DFT results

| Formula | Symmetry | Theory | Result |
|---|---|---|---|
| AlAsTe | P213, #198 | DFT (r2SCAN) | volume 23 Å³ per atom |
| Mg4RhBi | C2/c, #15 | DFT (r2SCAN) | dNN(Mg–Rh) 2.61 Å; dNN(Mg–Bi) 3.01 Å |
| Ba2RhCuSb2 | P-6m2 | r2SCAN+rVV10 | wavelength of the dip in reflectivity 560 nm; R at the reflectance dip 36 % |
| Ca6CuN | C2/m, #12 | r2SCAN+rVV10 | bare plasma frequency ωpl 2.82 eV; vF,rms 3.84 ×10⁵ m/s; bulk resistivity × electron mean free path 25.5 ×10⁻¹⁶ Ω m²; lowest plasma frequency ωp 2.63 eV; maximum plasma energy ħω_p 2.99 eV; resistivity × MFP along the best axis 22.4 ×10⁻¹⁶ Ω m² |
| In2PaBr4Cl2 | C2/m, #12 | r2SCAN+rVV10 | per-atom electron population of the occupied In(5s) states 1.9; indium 5s band centre (filled states only, valence band top at zero) -3.67 eV; per-atom electron population of the occupied In(5p) states 0.7; per-atom electron population of the occupied Pa(6d) states 2.2; per-atom electron population of the occupied Pa(5f) states 1.8; protactinium 5f band centre (filled states only, valence band top at zero) -1.43 eV |
| Sr2MgZn2 | C2/c, #15 | DFT (r2SCAN) | real part ε1 of the complex permittivity for 633 nm light -14; absorptive part ε2 of the complex permittivity for 633 nm light 8.4 |
| Zr2GeSiS2 | P-4m2, #115 | DFT (r2SCAN) | elastic tensor component C11 257 GPa; elastic tensor component C12 70.2 GPa; elastic tensor component C13 77.1 GPa; elastic tensor component C33 219 GPa; elastic tensor component C44 85.2 GPa; elastic tensor component C66 116 GPa |
| C13H12N2O | P-1, #2 | r2SCAN+rVV10 | per-atom electron population of the occupied N(2p) states 3.7; nitrogen 2p band centre (filled states only, valence band top at zero) -4.51 eV |